{"compound": "hexagonal boron nitride", "system": "substitutional Mg impurity at the B site, at the measured lattice, charge 0, spin 1/2, about C1 symmetry, nucleus: N with 2 B at 1.42 to 1.43 Å and 1 Mg at 1.99 Å, with the most spin", "method": "PBEsol on HSE06 geometries", "isotropic hyperfine parameter A_iso of ¹⁴N [MHz]": 35.3, "¹⁴N anisotropic hyperfine constant b (A∥ = a + 2b) [MHz]": 24.1, "¹⁴N nuclear quadrupole coupling constant [MHz]": 2.01, "atomic spin population (Voronoi partitioning) [electrons]": 0.469}
{"compound": "amorphous InGaZnO_x (In/Ga/Zn molar ratio 3/2/1)", "system": "Ga atom (bonded to 4 O; 2.56 Å from the defect) at interstitial H (charge -1; as a hydroxyl; nearest metals Ga at 2.3 Å, Ga at 2.6 Å, Zn at 2.6 Å, Ga at 2.7 Å and In at 2.9 Å)", "method": "r2SCAN", "remark": "such values missed their lab check; a learned potential made the glass; it may ionize in a larger cell; metals trap two of the electrons, and in HSE06 such forms are almost never as stable as charge +1", "nuclear quadrupole coupling constant C_Q of ⁷¹Ga [MHz]": -24.2, "quadrupolar asymmetry": 0.86}
{"compound": "hydroxylated hexagonal-phase La2O3 (0001) (OH coverage = 10.0 nm⁻²)", "system": "reaction O-Zr(NEtMe)3* + H2O → O-Zr(NEtMe)2(OH)* + HNEtMe (co-reactant's ligand exchange; following O-H* + Zr(NEtMe)4 → O-Zr(NEtMe)3* + HNEtMe; the grafted Zr is bonded to one O and one OH of the surface), surface supercell of 1.20 nm²", "method": "r²SCAN+rVV10", "remark": "this method missed its lab check on barriers; a higher saddle may lie on the way; the barrier may be largely the molecule's release from another site; the saddle covers only a later part of the step", "forward reaction barrier from the adsorbed state [eV]": 0.08, "ΔE‡ measured from the infinitely separated reactants [eV]": -0.78, "effective energy barrier including the desorption step (largest climb from any state to any later state) [eV]": 1.21}
{"compound": "monoclinic zirconia", "space_group": "P21/c", "system": "F interstitial adjacent to a substitutional Si impurity at the Zr site, charge -1, C1 symmetry, atom: the defect's Si, with 1 F, 3 O and 1 Zr as neighbours", "method": "r2SCAN", "largest principal self-force constant with all other atoms frozen [eV/Å²]": 62.2, "middle eigenvalue of the on-site force-constant matrix with all other atoms held fixed [eV/Å²]": 52.9, "on-site force constant along the softest direction (all other atoms fixed) [eV/Å²]": 41.9}
{"compound": "capacitor at V = 0 (film: wurtzite GaN (0001), both electrodes: VN (111) with N termination)", "system": "single-domain slab with 8 cation planes, VN in the NaCl structure strained to fit it, atomically abrupt interfaces", "method": "LDA on r²SCAN+rVV10 geometries", "remark": "the same calculation in r2SCAN+rVV10 missed its lab check; an electrode reconstructed; sensitive to spin; includes any change in the interface's bonding", "Φ_n(P away from electrode) − Φ_n(P toward electrode) [eV]": -0.23}
{"compound": "paratellurite (tellurium dioxide)", "system": "substitutional Ir impurity at the Te site", "method": "r2SCAN", "nearest-neighbour Ir–O distance, charge state -3 [angstrom]": 2.07, "off-center displacement of Ir (charge state -3) [angstrom]": 0.72, "nearest-neighbour Ir–O distance, charge state -5 [angstrom]": 2.06, "off-center displacement of Ir (charge state -5) [angstrom]": 0.80}
{"compound": "hydroxylated (-111) surface of monoclinic HfO2 with 2.3 terminal OH/nm² and 2.3 bridging OH/nm²", "system": "band of the bend of OH bonded to two Hf (the lower in wavenumber of 2 such; 2 modes per cell) at the reacting site before the step O-H* + MoOCl4 → O-MoOCl3* + HCl, simulation cell of 1.3 nm²", "method": "r²SCAN+rVV10", "remark": "such values missed their lab check in r2SCAN+rVV10; other bonds also changed, which the equation doesn't show", "ω_harm (lowest mode of the band) [cm⁻¹]": 923, "ω_harm (highest mode of the band) [cm⁻¹]": 943}
{"compound": "4H-SiC", "space_group": "P63mc", "system": "As on Si's site next to Be on Si's site, 4H polytype, charge -1, on the Si site with 4 C at 1.89 to 1.90 Å, atom: Be with 4 C at 1.88 to 1.91 Å, part of the defect", "method": "r²SCAN ΔSCF", "remark": "such values missed their lab check, which had only other elements; functionals differ on Be's initial-state shifts", "initial-state term of ΔE_B(Be 1s) (reference: Be on the Si site, defect charge -2) [eV]": 0.39, "final-state relaxation contribution to the Be 1s BE shift (reference: Be on the Si sublattice at charge -2) [eV]": 0.02}
{"compound": "zinc-blende GaAs", "space_group": "F-43m", "system": "As on Ga's site next to interstitial H, charge +1, C3v symmetry, local vibrational mode: the highest of 2, mainly a stretch of As-H", "method": "PBEsol at r²SCAN's lattice", "harmonic wavenumber for a supercell of 64 lattice sites with single-k-point sampling [cm⁻¹]": 1894}
{"compound": "InN(0001)-(2×2)-In_ad, clean surface", "system": "reaction SiH2Cl2(g) → SiH2Cl* + Cl* (dissociative adsorption; SiH2Cl goes to the In adatom and Cl to the In rest atom) at an adatom and the nearest rest atom (bare In and bare In), surface supercell of 1.30 nm²", "method": "transition-state theory on HSE06-D3(BJ)//r²SCAN+rVV10", "remark": "r2SCAN+rVV10 missed its lab check on barriers; a lower path may exist; the path was followed in a higher electronic state", "log10 of the reaction rate per free site in s⁻¹ from the gas at 1 Torr and 400 °C": 3.0, "log10 of the reaction rate per free site in s⁻¹ from the gas at 1 Torr and 550 °C": 2.8, "log10 of the reaction rate per free site in s⁻¹ from the gas at 1 Torr and 700 °C": 2.7, "log₁₀ of the first-order rate constant for reaction from the adsorbed state, in s⁻¹, at 400 °C": 8.5, "log₁₀ of the first-order rate constant for reaction from the adsorbed state, in s⁻¹, at 550 °C": 9.2, "log₁₀ of the first-order rate constant for reaction from the adsorbed state, in s⁻¹, at 700 °C": 9.7}
{"compound": "polar orthorhombic (Pca21) HfO2 with Ca on 6.25% of the cation sites and compensating vacancies on 3.12% of the O sites", "system": "(111) film at +2% biaxial strain, one quasi-random Hf30Ca2O62 cell, uniform polarization reversal through the tetragonal structure", "method": "LDA", "remark": "not checked against measurements; the tetragonal structure is distorted", "polarization reversal barrier [meV per formula unit]": 35.4, "total energy change on polarization reversal with the dopant configuration frozen [meV per formula unit]": 30.2, "half the switched polarization along c [μC cm⁻²]": 41.3}
{"compound": "reaction Al(iPr-amd)(CH3)2* → Al(CH3)2* + iPr-amd* on Al-terminated Ni2Al3(10-11)", "system": "iPr-amd: N,N'-diisopropylacetamidinate", "method": "rev-vdW-DF2", "remark": "this method missed its lab check; the saddle has no imaginary mode on a rigid slab; the barrier may be far too high, as the path may not begin at the reactant's lowest pose; the saddle is mainly another motion than the bond's breaking", "activation energy from the adsorbed reactant [eV]": 0.55, "apparent activation energy relative to the gas-phase reactant [eV]": -1.18}